Simulation summary

h-BN-like Al₀.₈₃Sc₀.₁₇N with 50% Ga substitution on the cation sublattice, layers constrained to be planar, stress-free, Ga₂₄Al₁₆Sc₈N₄₈ SQS supercell, one configuration by DFT-LDA (remark: not checked against measurements) => energy relative to the wurtzite phase 258.6 meV per formula unit
HfO₂ film on the Si(001) substrate, Si dangling bond (backed by two Si and one O) (charge +1; 1.1 Å into the Si from the interface; nearest its centre are Si at 0.0 Å, O at 1.6 Å and Si at 2.3 Å) in a stack by PBEsol on HSE06 geometries (remark: atoms' shifts narrowly missed their lab check; one small model of the interface) => defect-induced Si 2p core-level binding energy shift (initial-state approximation, single atom at 4.1 Å from the defect centre, higher-valued of 2 groups there) 0.32 eV, initial-state contribution to the defect-induced O 1s binding-energy shift of an atom 4.1 Å from the defect's center 0.25 eV, initial-state contribution to the defect-induced Si 2p binding-energy shift of an atom 4.2 Å from the defect's center 0.22 eV
anatase TiO₂ co-doped with 1 Al on Ti and 1 F on O sites per 8 formula units, most stable configuration found, fully relaxed cell by r²SCAN+rVV10 (remark: this method missed its lab check; these methods wrongly put other TiO2 phases below rutile) => energy relative to rutile 28.5 meV per formula unit
O vacancy occupied by two H in amorphous In-Zn oxide with In:Zn = 5:1 by HSE06 hybrid DFT (remark: a learned potential made the glass; not checked against measurements) => σ(ΔE) over sites per H for vacancy filling from H₂(g), q_empty = +2, q_filled = 0, E_F = E_CBM 0.24 eV, σ(ΔE) over sites per H for vacancy filling from H₂(g), q_empty = 0, q_filled = 0, E_F = E_CBM 0.55 eV